DFT results

* monoclinic Pt3Te26 [C2/m]: r²SCAN+rVV10 formation energy from the elements -0.03 eV per atom
* trigonal V4Nb2O9 [P-3c1], transition: Néel: HSE06 fit to orders, Monte Carlo antiferromagnetic ordering temperature T_N by HSE06 total-energy mapping 571 K
* tetragonal PtMgH (110) [P4/mmm]: DFT (r2SCAN) work function 4.10 eV
* orthorhombic antiperovskite Ca3GeO [Pnma]: DFT (r2SCAN) total (electronic + ionic) dielectric constant 29.2
* monoclinic TiZnCuCsSe4 [P2]: HSEsol net spin moment 0.00 μB/atom
* orthorhombic YB2C2 (001) [Pbam]: DFT (r2SCAN) work function 2.89 eV
* orthorhombic ordered EuTa2W0.5Mo0.5S6 [Amm2], temperature: 300: DFT (r2SCAN) (remark: without scattering by spins) lattice thermal conductivity along the most conductive direction at room temperature (BTE, r2SCAN) 11.87 W m-1 K-1, isotopically pure average lattice thermal conductivity at room temperature (r2SCAN, BTE) 8.65 W m-1 K-1, κ_ph,a (300 K, r2SCAN BTE) 2.34 W m-1 K-1, component of the lattice thermal conductivity tensor along b at room temperature (DFT-r2SCAN, BTE) 11.19 W m-1 K-1, c-axis lattice thermal conductivity at room temperature from the Boltzmann transport equation with r2SCAN 11.87 W m-1 K-1
* rhombohedral InNaSe2 [R-3m]: hybrid DFT (HSE06) calculated smallest valence-to-conduction band separation at the same k-point 2.12 eV
* Ti2VC3 [P63/mmc]: DFT (r2SCAN) formation energy from the elements -0.81 eV per atom
* rhombohedral CrTl2LiF6 (11-26) [R-3m]: DFT (r2SCAN) surface formation energy 0.36 J/m²
* monoclinic Bi5Tl7 [Cm]: r²SCAN+rVV10 volume 31.2 Å³/atom
* FeSbO4 [Pbcn]: Boltzmann equation in r²SCAN+U (remark: without scattering by spins) r2SCAN+U Boltzmann-transport phonon thermal conductivity anisotropy factor (highest/lowest direction) at room temperature 1.16, r2SCAN+U BTE phonon thermal conductivity κ_ph in the direction of poorest heat conduction at room temperature 7.67 W m-1 K-1, mean phonon thermal conductivity κ_ph at room temperature calculated using r2SCAN with a Hubbard U correction 8.20 W m-1 K-1